## methylated a-SiO2 (SiOCH model) with 2.8 Si-CH3 and 1.4 OH per nm², reaction [C4H10O3P]* + Ru(PhEt)(Et-chd) → [C4H10O3P]Ru(PhEt)* + Et-chd (Ru(PhEt)(Et-chd) = (1-ethyl-1,4-cyclohexadiene)(ethylbenzene)ruthenium) at a full inhibitor layer of butylphosphonic acid (bound by BuPO3H2 + OH* → PC4H10O3* + H2O; 0.7 per nm²), 1.45 nm² slab cell, gas phase at 10 Pa
transition-state theory on r2SCAN+rVV10 results
remark: not checked against measurements; from a constrained structure, not a true saddle; one patch of a glass that a learned potential made; the constraint may raise the top; the products lie above the transition state; the slab may have a lower form; with estimated vibrations
log10 of the pre-exponential factor for the reaction from the adsorbed state in s⁻¹ at 250 °C: 12.6
log10 of the forward rate constant from the adsorbed state (s⁻¹) at 250 °C: -15.4

## SiCH3* + H* → CH4* + Si* on the Si-terminated IrSi(011) surface (b < a < c)
r2SCAN+rVV10//rev-vdW-DF2 results
remark: not checked against measurements
reaction energy for separately adsorbed reactants and products: 0.62 eV

## amorphous InGaZnO4 quenched at 270 K/ps, interstitial H (charge 0; with a neutral H atom or a hole on O)
r²SCAN results
remark: not checked against measurements; a learned potential made the glass; such forms are almost never the stable ones; some sites aren't minima in HSE06; most sites ionize in HSE06
second-moment width √M_2 of the whole EPR spectrum from In, Ga and H hyperfine couplings (mean value for 8 sites): 19.4 mT
smallest overall electron spin resonance rms line width due to In, Ga and H hyperfine structure among 8 sites: 9.9 mT
greatest overall electron spin resonance rms line width due to In, Ga and H hyperfine structure among 8 sites: 30.9 mT
SD (1σ) of the rms width of the whole EPR hyperfine pattern (In, Ga and H nuclei, 8 sites): 6.9 mT

## monoclinic hafnium dioxide, calcium replacing hafnium, charge state -2, free-carrier scattering neglected, defect concentration 1 × 10²⁰ cm⁻³, directionally averaged
r2SCAN + T-matrix and Boltzmann transport results
remark: this method missed its lab check on dopants that give free carriers; the defect's scattering is probably a little low; the host's anharmonic force constants fit less well than usual
lattice thermal conductivity at room temperature with defect scattering from force-constant changes only: 11.7 W/(m K)

## CHCCHCC* dissociation into CCHCC* and CH* on Ru(0001)
RPBE//rev-vdW-DF2 results
intrinsic activation energy of the surface step, from the adsorbed reactant: 1.24 eV

## Hf(NMe2)4 adsorbed on W(110), with half a layer of O in threefold hollows (2×1), undissociated, 0.88 molecules/nm²
r2SCAN+rVV10 results
remark: not checked against measurements; partly dissociated, with a bond stretched by over 18%; at best metastable, as a reacted form is lower in r2SCAN+rVV10
adsorption energy, negative when adsorption is favourable: -3.05 eV

## dissociation of adsorbed CH3CH2I into adsorbed CH2CH2I and H on CH2CHCH2-precovered Mo(110) (2.7 CH2CHCH2 per nm²), A = 1.12 nm²
harmonic transition-state theory on optB88-vdW//rev-vdW-DF2 results
remark: the same calculation in rev-vdW-DF2 missed its lab check on clean surfaces' barriers; the barrier may be too high, as the path starts above the reactants' lowest state; the saddle is mainly another motion than the bond's breaking; further bonds break past the saddle
log10 of the rate constant of the forward reaction in s⁻¹ at 200 °C: 9.5
log10 of the rate constant of the forward reaction in s⁻¹ at 300 °C: 10.0
log10 of the rate constant of the forward reaction in s⁻¹ at 400 °C: 10.4
log10(k_rev/s⁻¹) at 300 °C, per site at unit coverages: 10.8

## clean Si(001)-(2×1) apart from the reaction site, reaction BCl* → B* + Cl* (decomposition of an adsorbed fragment; the group's Cl moves to a surface Si atom that is two bonds from its site) bridging the two atoms of one dimer (Si and Si), surface supercell of 2.36 nm²
r2SCAN+rVV10 results
length of the newly formed Cl-Si bond in the product: 2.09 Å

## V_O with added F near the a-SiO2/a-InGaZnO4 interface (model 2), d_int = 1.2 Å (in a-InGaZnO4, from interface #1)
HISS results
remark: one site in one model; shallow levels aren't counted
only stable charge state within the gap of amorphous InGaZnO4: 1 e

## otherwise H-covered GaN(0001), strained by −3.0% in its plane, reaction CH3* + H* → CH4(g) (recombinative desorption) at two neighbouring top atoms (Ga-CH3 and Ga-H), H on three top atoms in four, 0.99 nm² cell
transition-state theory on RPBE//r2SCAN+rVV10 results
remark: r2SCAN+rVV10 missed its lab check on barriers
lg(k/s⁻¹) at 700 °C: 1.1
lg(k/s⁻¹) at 900 °C: 3.1
lg(k/s⁻¹) at 1100 °C: 4.5